## amorphous indium-zinc oxide (1:5 In:Zn), 78 O atoms, undefected host, quenched structure no. 3
LAK on r2SCAN geometries results
remark: such values missed their lab check; a learned potential made the glass
mean size of the quadrupole coupling C_Q of ¹⁷O (over all): 2.29 MHz
mean size of the quadrupole coupling C_Q of ¹⁷O (over the 4 bonded to 3 metals): 4.07 MHz
mean size of the quadrupole coupling C_Q of ¹⁷O (over the 71 bonded to 4 metals): 2.18 MHz
mean size of the quadrupole coupling C_Q of ¹⁷O (over the 3 bonded to 5 metals): 2.48 MHz

## amorphous In-Ga-Zn oxide (In:Ga:Zn = 10:1:1), 105 O atoms, defect-free, quenched sample 7
r2SCAN with semicore states results
remark: such values missed their lab check; a learned potential made the glass
mean size of the quadrupole coupling C_Q of ¹⁷O (over all): 3.11 MHz
mean size of the quadrupole coupling C_Q of ¹⁷O (over the 42 bonded to 3 metals): 4.35 MHz
mean size of the quadrupole coupling C_Q of ¹⁷O (over the 62 bonded to 4 metals): 2.31 MHz

## amorphous gallium-zinc oxide (5:1 Ga:Zn), 102 O atoms, undefected host, quenched structure no. 8
LAK on r2SCAN geometries results
remark: such values missed their lab check; a learned potential made the glass
mean size of the quadrupole coupling C_Q of ¹⁷O (over all): 4.52 MHz
mean size of the quadrupole coupling C_Q of ¹⁷O (over the 84 bonded to 3 metals): 4.87 MHz
mean size of the quadrupole coupling C_Q of ¹⁷O (over the 16 bonded to 4 metals): 2.68 MHz